First-principles data

With r2SCAN with a full core hole, we obtain for an O atom (neighbours Zn at 1.90 Å (which has 4 O), Zn at 1.93 Å (5 O), In at 2.05 Å (5 O)) in amorphous form of InGaZnO₄ (defect-free, quenched sample 3, 1 eV broadening, energy scale calibrated to ZnO's measured peak) (remark: such values missed their lab check; a learned potential made the glass) an O K-edge XANES onset energy at σ = 0.25 Mb of 531.62 eV, an E_centroid (O K-edge XAS, 528–548 eV) of 538.72 eV, an energy position of peak 1 of 4 in the O K-edge X-ray absorption near-edge structure of 534.7 eV, an O K-edge NEXAFS peak energy (2nd peak out of 4) of 536.7 eV, an E_peak (O K-edge absorption, peak 3 of 4) of 542.4 eV and an E_peak (O K-edge XAS, peak 4 of 4) of 546.6 eV.